Calculated properties

La5N4Cl (C2/m), (201) surface
functional: r2SCAN+rVV10
γ_surf: 0.88 J/m²

orthorhombic SrMg₅Al₂(121) (Immm)
functional: r2SCAN meta-GGA
γ_surf: 0.75 J/m²